Simulation summary

formula & symmetry & case & method & result \\
\hline
beryllium dibromide & P3$_{1}$21, trigonal & point defect Au$_{\mathrm{Be}}$, 1 in 9 & DFT-PBE & net spin moment of the cell 0.999 μB; largest spin moment on one atom 0.312 μB \\
TiSiC$_{2}$ & P6$_{3}$mc, hexagonal & (11$\bar{2}$0) surface, 6.5 Å film & PET-OMat-S+D3(BJ) (machine-learned potential) & surface energy 2.27 J/m2 \\
PbGe & F$\bar{4}$3m, cubic & point defect Vac$_{\mathrm{Ge}}^{0}$, 32-atom cell & DFT-PBE & mean outward shift of the defect site's first shell of neighbours -0.454 Å; largest shift of a host atom 0.454 Å \\
Li$_{2}$NbBiO$_{6}$ & R3, rhombohedral & point defect Zr$_{\mathrm{Bi}}$, 1 in 4 & DFT (r2SCAN) & largest spin moment on one atom 0.129 μB \\
Pt$_{3}$Ge$_{2}$ & Cmcm, orthorhombic & (100) surface, 3.5 Å film & PET-OMAD-S (machine-learned potential) & surface energy 0.98 J/m2 \\
Cd3ZnSSe3 & Cm & (010) surface, 8.3 Å film & DFT-PBEsol & mean distance to the nearest neighbour 2.458 Å; distance between the film's outermost nuclei 7.120 Å; shortest distance between two atoms 2.288 Å \\
CoCu & P$\bar{6}$m2, hexagonal & - & DFT-PBEsol & bulk modulus 197 GPa \\
Ti2CrN3 & P-3m1 & W substituting for Ti, 12.5% W & DFT-PBE & lattice constant a 3.009 Å; lattice constant c 7.206 Å; mean distance from the doped site to its 6 nearest neighbours 2.148 Å; change in volume per atom 0.977 % \\